Simulation summary

At the PBEsol+DMFT level, ZrVI$_{6}$ (P$\bar{3}$1m) shows a largest long-lived d-shell local moment in the paramagnetic state of 3.002 μB and a largest instantaneous d-electron local moment of 3.145 μB. At the PBEsol+DMFT level, CaNiSn (P4/nmm) shows a largest long-lived d-shell local moment in the paramagnetic state of 0.089 μB, a largest instantaneous d-electron local moment of 0.947 μB and a ratio of the quasiparticle effective mass to the band mass of 1.215. According to PBEsol+DMFT, Sc$_{2}$CoIn (P4/mmm) has a largest long-lived d-shell local moment in the paramagnetic state of 0.448 μB, a largest instantaneous d-electron local moment of 1.479 μB and a ratio of the quasiparticle effective mass to the band mass of 1.562. According to PBEsol+DMFT, CrPt$_{4}$RhP (P4/mmm) has a largest long-lived d-shell local moment in the paramagnetic state of 3.240 μB and a largest instantaneous d-electron local moment of 3.554 μB. According to PBEsol+DMFT, Mn$_{2}$Fe$_{3}$Al$_{4}$ (P$\bar{3}$m1) (under 12 GPa) has a largest long-lived d-shell local moment in the paramagnetic state of 1.972 μB, a largest instantaneous d-electron local moment of 2.569 μB and a ratio of the quasiparticle effective mass to the band mass of 3.455. According to PBEsol+DMFT, W$_{2}$TiS$_{2}$Se$_{2}$Te$_{2}$ (P3m1) has a largest long-lived d-shell local moment in the paramagnetic state of 0.368 μB, a largest instantaneous d-electron local moment of 1.674 μB and a ratio of the quasiparticle effective mass to the band mass of 1.217. According to PBEsol+DMFT, CaRuPb$_{2}$O$_{6}$ (R$\bar{3}$) (R$\bar{3}$ configuration, 50% heteroatomic pairs) has a largest long-lived d-shell local moment in the paramagnetic state of 2.011 μB and a largest instantaneous d-electron local moment of 2.438 μB. At the PBEsol+DMFT level, NiAg4Al5 (P3m1) (-3% biaxial strain in the (0001) plane) shows a largest long-lived d-shell local moment in the paramagnetic state of 0.056 μB, a largest instantaneous d-electron local moment of 0.944 μB and a ratio of the quasiparticle effective mass to the band mass of 1.053. At the PBEsol+DMFT level, ilmenite nickel titanium oxide (R$\bar{3}$) (remark: not the ground state) shows a largest long-lived d-shell local moment in the paramagnetic state of 1.845 μB and a largest instantaneous d-electron local moment of 1.892 μB. At the PBEsol+DMFT level, Na3VTe4 (R3m) (at 4.5 GPa) shows a largest long-lived d-shell local moment in the paramagnetic state of 0.187 μB, a largest instantaneous d-electron local moment of 1.879 μB and a ratio of the quasiparticle effective mass to the band mass of 1.175. At the PBEsol+DMFT level, Ti4NbN4 (I4/m) shows a largest long-lived d-shell local moment in the paramagnetic state of 0.116 μB, a largest instantaneous d-electron local moment of 1.670 μB and a ratio of the quasiparticle effective mass to the band mass of 1.164. According to PBEsol+DMFT, CrN (I4/mmm) has a largest long-lived d-shell local moment in the paramagnetic state of 2.678 μB and a largest instantaneous d-electron local moment of 2.923 μB.